| compound | case | theory | remark | result |
|---|---|---|---|---|
| Si(100)-(2×1) surface made up of H–Si–Si–NH2 dimers with all NH2 groups on one side of the row | band of the antisymmetric N-H stretch of NH2 bonded to Si (2 modes per cell) at the reacting site after the step N-H* + HfCl4 → N-HfCl3* + HCl, supercell cross-section 1.2 nm² | r²SCAN+rVV10 | the product may have lower forms | mean length of the stretching bonds 1.013 Å; Cartesian force constant between the bond's two atoms (along the bond) 41.6 eV/Å² |
| a-SiO2 surface at a coverage of 4.1 OH/nm² | band of the antisymmetric C-H stretch of CH3 bonded to N (mixed with the antisymmetric C-H stretch of CH3 bonded to Si; the higher in wavenumber of 2 such; 2 modes per cell) at the reacting site after the step O-H* + SiMe3(NMe2) → O-SiMe2(NMe2)* + CH4, supercell cross-section 1.5 nm² | rev-vdW-DF2 | one small patch, and a learned potential made the glass; the product may have lower forms | mean length of the stretching bonds 1.100 Å |